Computed values

[r2SCAN with HSE06 band edges] Ruddlesden-Popper SrLa₂Al₂O₇, V_La defect (remark: further charges may be stable): unpaired electrons (charge -2) = 1, unpaired electrons (charge -3) = 0.00